First-principles data

With r2SCAN ΔSCF on r2SCAN+rVV10 geometries, we obtain for an O atom (in C5H7CuO2; bonded to C and Cu; one of 2 alike) of the adsorbed product of the step Cu(acac)2 → Cu(acac)* + acac* on adsorbate-free Rh(111) (1.01 nm⁻² coverage) (remark: its lab check passed, but had no case like this; the product may have lower forms) an O 1s core-level binding energy (CLBE, Fermi-level reference, aligned to one measured peak) of 530.88 eV. Calculations on an O atom (in ClMoO2; bonded to Mo, and to Y of the surface) of reacted MoO2Cl2 (split into ClMoO2 (on O and Y) and Cl (on Y)) on fluorinated bixbyite-type Y2O3(111) with 3.1 F atoms/nm² in bridge sites (0.52 nm⁻² coverage) with PBEsol ΔSCF on r2SCAN+rVV10 geometries (remark: its lab check passed, but had no case like this; other products may be lower; less sure, as electrons probably drifted into a level that the hole pulls down) yield an O 1s core ionization energy (relative to the vacuum level of the surface with no adsorbate, calibrated using one experimental peak) of 536.41 eV and an O 1s binding energy shift relative to the substrate peak of 2.19 eV. With HSE06 ΔSCF on r2SCAN+rVV10 geometries, we obtain for a surface O atom (bonded to 3 Hf, and to Hf of the adsorbate; 1.0 Å below the adsorbate-free surface's top heavy atom) beside the adsorbed product of the step O-H* + O-Hf(OtBu)3* → (O)2Hf(OtBu)2* + tBuOH (earlier: Hf(OtBu)4 binds at O-H and loses OtBu as tBuOH) on hydroxylated monoclinic HfO2(-111), with 2.3 terminal OH and 2.3 bridging OH per nm² (coverage 0.76 per nm²) (remark: its lab check passed, but had no case like this; the product may have lower forms) an O 1s core ionization energy (relative to the vacuum level of the surface with no adsorbate, calibrated using one experimental peak) of 535.39 eV and an O 1s binding energy shift relative to the substrate peak of 0.19 eV. With HSE06 ΔSCF on r2SCAN+rVV10 geometries, we obtain for a surface O atom (bonded to 3 Zr, and to Zr of the adsorbate; 0.3 Å below the adsorbate-free surface's top heavy atom) beside intact adsorbed ZrCp(NMe2)3 on bare (-111) surface of monoclinic ZrO2 (0.75 nm⁻² coverage) (remark: its lab check passed, but had no case like this) an O 1s core ionization energy (relative to the vacuum level of the surface with no adsorbate, calibrated using one experimental peak) of 535.42 eV and an O 1s binding energy shift relative to the substrate peak of 0.24 eV. Calculations on an O atom (in C4H10AlO4; bonded to H and O; accepting an H bond from O, donating an H bond to O) of the adsorbed product of the step O-AlMe(OiPr)* + O3 → O-AlMe(OCMe2-OOOH)* (earlier: AlMe2(OiPr) monomer binds at O-H and loses Me as CH4) on surface-hydroxylated (0001) α-Al2O3 (areal density of bridging OH = 15.3 nm⁻²) (0.73 nm⁻² coverage) with HSE06 ΔSCF on r2SCAN+rVV10 geometries (remark: its lab check passed, but had no case like this; the product may have lower forms; less sure, as electrons probably drifted into a level that the hole pulls down) yield an O 1s core ionization energy (relative to the vacuum level of the surface with no adsorbate, calibrated using one experimental peak) of 537.60 eV and an O 1s binding energy shift relative to the substrate peak of 3.45 eV. With PBEsol ΔSCF on r2SCAN+rVV10 geometries, we obtain for a surface O atom (bonded to H and 3 La; 0.4 Å above the adsorbate-free surface's top heavy atom) beside reacted acetylacetone (enol) (split into C5H7O2 (on La) and H (on O)) on bare hexagonal La2O3(0001) surface (0.83 nm⁻² coverage) (remark: its lab check passed, but had no case like this; other products may be lower; a little less sure, as it converged slowly) an O 1s core ionization energy (relative to the vacuum level of the surface with no adsorbate, calibrated using one experimental peak) of 535.84 eV. Calculations on an O atom (bonded to 1 Al at 1.83 Å and 2 Hf at 2.02 to 2.19 Å; bonded to the added Al; 1.9 Å into the monoclinic HfO2(010) from the electrode's outer plane) at Al on Ti's site (in the electrode's outer plane) in a stack of TiN(001)/monoclinic HfO2(010)/TiN(001) capacitor with excess oxygen (7.5 atoms/nm²) with PBEsol ΔSCF on r2SCAN geometries (remark: atoms' shifts narrowly missed their lab check; one small model of the interface; the oxide's binding energies are probably too high) yield an O 1s XPS peak position in binding energy (E_F = 0, calibrated to one measured peak) of 530.22 eV. With PBEsol ΔSCF on r2SCAN+rVV10 geometries, we obtain for a surface O atom (bonded to 2 W, and to Hf of the adsorbate; 0.5 Å above the adsorbate-free surface's top heavy atom) beside the adsorbed product of the step HfCl4 → HfCl3* + Cl* on W(110)-(2×1) with 0.5 ML of O in threefold hollow sites (0.88 nm⁻² coverage) (remark: its lab check passed, but had no case like this; the product may have lower forms) an O 1s core-level binding energy (CLBE, Fermi-level reference, aligned to one measured peak) of 530.95 eV. Calculations on an O atom (in C9H22O4V; bonded to C and V; one of 3 alike) of the adsorbed product of the step O-H* + VO(OiPr)3 → O-V(OH)(OiPr)3* on (101) surface of α-cristobalite SiO2 with a single-silanol density of 4.9 nm⁻² (0.61 nm⁻² coverage) with PBEsol ΔSCF on r2SCAN+rVV10 geometries (remark: its lab check passed, but had no case like this; the product may have lower forms) yield an O 1s core ionization energy (relative to the vacuum level of the surface with no adsorbate, calibrated using one experimental peak) of 537.26 eV and an O 1s binding energy shift relative to the substrate peak of -0.68 eV. With PBEsol ΔSCF on r2SCAN+rVV10 geometries, we obtain for an O atom (bonded to C, and to Mo of the surface; one of 2 alike) of intact adsorbed dicobalt hexacarbonyl tert-butylacetylene on bare Mo(110) (coverage 0.65 per nm²) (remark: its lab check passed, but had no case like this; partly dissociated, with a bond stretched by over 18%) an O 1s core-level binding energy (CLBE, Fermi-level reference, aligned to one measured peak) of 530.88 eV. Calculations on an O atom (in C4H10AlO; bonded to C and Al; accepting an H bond from N) of the adsorbed product of the step N-H* + AlMe2(OiPr) → N-AlMe(OiPr)* + CH4 on TiN(111) with a complete NH monolayer at the would-be N positions (1.08 nm⁻² coverage) with r2SCAN ΔSCF on r2SCAN+rVV10 geometries (remark: its lab check passed, but had no case like this; an idealized termination; the product may have lower forms; the hole is probably overscreened in this small cell) yield an O 1s core-level binding energy (CLBE, Fermi-level reference, aligned to one measured peak) of 531.53 eV. Calculations on a surface O atom (bonded to 2 H and Zn; donating an H bond to O; 0.7 Å above the adsorbate-free surface's top heavy atom) beside reacted SiH3(NiPr2) (split into C6H16NSi (on O) and H (on Zn)) on hydroxyl-terminated wurtzite ZnO(0001) with bridging OH at a surface density of 5.6 nm⁻² (0.92 nm⁻² coverage) with PBEsol ΔSCF on r2SCAN+rVV10 geometries (remark: its lab check passed, but had no case like this; the slab has an unscreened polarization field; the slab's own field lowers the top's lines by roughly 0.2 eV against the substrate's; other products may be lower) yield an O 1s core ionization energy (relative to the vacuum level of the surface with no adsorbate, calibrated using one experimental peak) of 536.09 eV and an O 1s binding energy shift relative to the substrate peak of 2.57 eV. Calculations on an O atom (in C6H18N3O3Ti; bonded to O and C, and to Ti of the surface) of the adsorbed product of the step O-Ti(NMe2)3* + O3 → O-Ti(NMe2)2(NMeCH2-OOOH)* (earlier: Ti(NMe2)4 binds at O-H and loses NMe2 as HNMe2) on anatase TiO2(001) hydroxylated to 4.7 terminal OH groups/nm² (0.78 nm⁻² coverage) with r2SCAN ΔSCF on r2SCAN+rVV10 geometries (remark: its lab check passed, but had no case like this; the real surface's full reconstruction is left out; the product may have lower forms; less sure, as electrons probably drifted into a level that the hole pulls down) yield an O 1s core ionization energy (relative to the vacuum level of the surface with no adsorbate, calibrated using one experimental peak) of 538.64 eV, an O 1s binding energy shift relative to the substrate peak of 2.99 eV and a core-hole screening contribution to the O 1s BE shift relative to the substrate signal of 0.82 eV. Calculations on an O atom (in C5H7CuO2; bonded to C and Cu; one of 2 alike) of the adsorbed product of the step Cu(acac)2 → Cu(acac)* + acac* on adsorbate-free Ir(111) (0.98 nm⁻² coverage) with r2SCAN ΔSCF on r2SCAN+rVV10 geometries (remark: its lab check passed, but had no case like this; the product may have lower forms) yield an O 1s core-level binding energy (CLBE, Fermi-level reference, aligned to one measured peak) of 530.98 eV. Calculations on a surface O atom (bonded to H, and to Ti of the adsorbate; accepting an H bond from O; 0.8 Å above the adsorbate-free surface's top heavy atom) beside reacted Ti(OMe)4 (turned into C4H13O5Ti (with OH from the slab, on Si)) on Si(100)-(2×1), with one OH and one H on each dimer, and every OH on the same side of the row (coverage 0.85 per nm²) with r2SCAN ΔSCF on r2SCAN+rVV10 geometries (remark: its lab check passed, but had no case like this; the surface is metastable, as it has a lower form; other products may be lower) yield an O 1s core ionization energy (relative to the vacuum level of the surface with no adsorbate, calibrated using one experimental peak) of 535.66 eV. Calculations on a surface O atom (bonded to 3 Cu, and to Ga of the adsorbate; 0.3 Å below the adsorbate-free surface's top heavy atom) beside reacted GaMe3 (split into C2H6Ga (on O) and CH3O (with O from the slab, with no bond to the surface)) on clean (111) surface of Cu2O (0.81 nm⁻² coverage) with PBEsol ΔSCF on r2SCAN+rVV10 geometries (remark: its lab check passed, but had no case like this; another termination may be more stable; the surface is metastable, as it has a lower form; includes a rearrangement of the slab; other products may be lower) yield an O 1s core ionization energy (relative to the vacuum level of the surface with no adsorbate, calibrated using one experimental peak) of 536.00 eV and an O 1s binding energy shift relative to the substrate peak of -0.01 eV. Calculations on an O atom (bonded to As and 2 Ga of the surface) of reacted O3 (split into O2 (on As and Ga) and O (on As and Ga)) on clean (110) surface of In0.5Ga0.5As (0.69 nm⁻² coverage) with PBEsol ΔSCF on r2SCAN+rVV10 geometries (remark: its lab check passed, but had no case like this; the alloy is an ordered stand-in; other products may be lower) yield an O 1s core ionization energy (relative to the vacuum level of the surface with no adsorbate, calibrated using one experimental peak) of 535.61 eV. Calculations on an O atom (bonded to 1 Si at 1.60 Å and 1 Ti at 1.85 Å with an angle of 140°; bonded to the added Ti; 3.4 Å into the amorphous SiO2 from the electrode's outer plane) at Ti on Si's site (2.6 Å into the amorphous SiO2 from the electrode's outer plane) in a stack of amorphous SiO2 between Ru(0001) electrodes with 1.1 more O per nm² with r2SCAN ΔSCF (remark: atoms' shifts narrowly missed their lab check; one small model of the interface; the oxide's binding energies are probably too high) yield an O 1s XPS peak position in binding energy (E_F = 0, calibrated to one measured peak) of 530.79 eV. Calculations on an O atom (in HO3Ru; bonded to Ru, and to Ge of the surface) of reacted RuO4 (split into GeHO3Ru (with GeH from the slab, on Ge) and O (on Ge)) on 2×1-reconstructed Ge(100) slab with both atoms of every dimer singly H-terminated (0.78 nm⁻² coverage) with HSE06 ΔSCF on r2SCAN+rVV10 geometries (remark: its lab check passed, but had no case like this; other products may be lower; less sure, as electrons probably drifted into a level that the hole pulls down) yield an O 1s core ionization energy (relative to the vacuum level of the surface with no adsorbate, calibrated using one experimental peak) of 533.86 eV. Calculations on a surface O atom (bonded to Ga and 2 In; 3.2 Å below the adsorbate-free surface's top heavy atom) beside the adsorbed product of the step O-H* + O-ZnEt* → (O)2Zn* + C2H6 (earlier: ZnEt2 binds at O-H and loses Et as C2H6) on am-InGaZnO4 with a surface OH concentration of 6.9 per nm² (0.86 nm⁻² coverage) with r2SCAN ΔSCF on r2SCAN+rVV10 geometries (remark: its lab check passed, but had no case like this; one small patch, and a learned potential made the glass; the surface is metastable, as it has a lower form; the product may have lower forms) yield an O 1s core ionization energy (relative to the vacuum level of the surface with no adsorbate, calibrated using one experimental peak) of 534.30 eV, an O 1s binding energy shift relative to the substrate peak of -0.25 eV, an initial-state part of BE(O 1s) − BE(substrate O 1s) of -0.18 eV and a core-hole screening contribution to the O 1s BE shift relative to the substrate signal of -0.07 eV. Calculations on an O atom (in Cl2MoO; bonded to Mo) of the adsorbed product of the step MoO2Cl2 → MoOCl2* + O* on adsorbate-free Cu(111) (1.14 nm⁻² coverage) with RPBE ΔSCF on r2SCAN+rVV10 geometries (remark: its lab check passed, but had no case like this; not fully relaxed in its magnetic state; the product may have lower forms) yield an O 1s core-level binding energy (CLBE, Fermi-level reference, aligned to one measured peak) of 530.43 eV. With r2SCAN ΔSCF on r2SCAN+rVV10 geometries, we obtain for an O atom (in OH; bonded to H, and to 3 Ta of the surface; one of 2 alike) of reacted H2O2 (split into 2 × OH (on Ta)) on bare Ta(110) (coverage 0.81 per nm²) (remark: other products may be lower) an O 1s core-level binding energy (CLBE, Fermi-level reference, aligned to one measured peak) of 532.82 eV. With r2SCAN ΔSCF on r2SCAN+rVV10 geometries, we obtain for a surface O atom (bonded to 2 Ga, and to Zn of the adsorbate; 1.8 Å below the adsorbate-free surface's top heavy atom; one of 2 alike) beside the adsorbed product of the step O-H* + O-ZnEt* → (O)2Zn* + C2H6 (earlier: ZnEt2 binds at O-H and loses Et as C2H6) on hydroxylated β-Ga2O3(010) (5.8 terminal OH/nm², 5.8 bridging OH/nm²) (0.73 nm⁻² coverage) (remark: its lab check passed, but had no case like this; the product may have lower forms) an O 1s core ionization energy (relative to the vacuum level of the surface with no adsorbate, calibrated using one experimental peak) of 535.35 eV, an O 1s binding energy shift relative to the substrate peak of -0.39 eV, an initial-state part of BE(O 1s) − BE(substrate O 1s) of -0.47 eV and a core-hole screening contribution to the O 1s BE shift relative to the substrate signal of 0.08 eV. With PBEsol ΔSCF on r2SCAN+rVV10 geometries, we obtain for an O atom (bonded to C and Si) of intact adsorbed Si(OEt)4 on bare, distorted (100) surface of cubic TaN (0.65 nm⁻² coverage) (remark: its lab check passed, but had no case like this; the thin slab distorts; the surface is metastable, as it has a lower form; the slab is probably too thin, so it may be 0.4 eV off; the hole is probably overscreened in this small cell) an O 1s core-level binding energy (CLBE, Fermi-level reference, aligned to one measured peak) of 533.40 eV.